Calculated properties

alpha-copper nitrate by r²SCAN → isochoric specific heat at 298 K 0.734 J/(g K)
Sr2CaP2 in Cmc21 by r2SCAN+rVV10 (remark: without LO-TO splitting) → top optical phonon 306 cm-1